- interface between silver and InAlAs₂(001): r2SCAN with HSE06 band edges (remark: this method failed a lab check: a barrier's change between two contacts on one III–V crystal; this method failed a lab check: a barrier's change between two nitrides or other such compounds on Si or Ge) Schottky barrier to the conduction band 0.623 eV, Schottky barrier to the valence band 0.737 eV
- bcc potassium(100) on top of monoclinic Ba₂Bi₂O₅(011): r2SCAN+rVV10 with HSE06 band edges (remark: this method failed a lab check: a barrier's change between two metals on one substrate) Schottky barrier to the conduction band -0.0493 eV, Schottky barrier to the valence band 2.78 eV
- monolayer WSe2 on Au(110): r2SCAN+rVV10 with HSE06 band edges (remark: this method failed a lab check: a barrier's change between two contacts, against spectra) Schottky barrier to the conduction band 0.669 eV, Schottky barrier to the valence band 1.08 eV
- cobalt(0001)/rhombohedral perovskite-structured lanthanum aluminate (112̄0) stack: r2SCAN+rVV10 with HSE06 band edges Schottky barrier to the conduction band 1.55 eV